Calculated properties

When In$_{2}$B$_{3}$N$_{5}$ (#42) is calculated with rev-vdW-DF2, the a is 6.301 Å, the b lattice parameter is 14.25 Å, the c is 5.138 Å, the D$_{calc}$ is 4.781 g/cm³, the avg. NN distance r$_{NN}$ is 1.574 Å and the minimum first-shell coordination distance d$_{min}$ of In is 1.980 Å.